Formula  Case  Functional  Remark  Result
low-cristobalite SiO2(101) with 4.9 single silanol groups per square nanometre  reaction O-SiH(NMe2)2* + N2O → O-Si(NMe2)2(OH)* + N2 (oxidant's insertion; following O-H* + SiH(NMe2)3 → O-SiH(NMe2)2* + HNMe2; the grafted Si is bonded to one O of the surface), 1.63 nm² supercell  ωB97M-V//r²SCAN+rVV10 with a CCSD(T) cluster correction  not checked against measurements  activation energy with respect to the adsorbed reactant 2.29 eV; apparent barrier referenced to separated reactants 1.94 eV; energy barrier of the reverse surface reaction, from adsorbed products 6.73 eV; energetic span of the reaction path, desorption included (largest rise from any state to a later one) 2.29 eV
Si(100) (2×1) reconstructed surface with every dimer atom capped by one Cl  reaction GeH4 → GeH3* + H* (opening one of the surface's Si-Si bonds), surface cell area 1.18 nm²  rev-vdW-DF2//r²SCAN+rVV10  r2SCAN+rVV10 missed its lab check on barriers; an approximate top, which may be no true saddle  energy barrier with respect to the adsorbed state 1.99 eV; transition-state energy referenced to the reactants at infinite separation 1.86 eV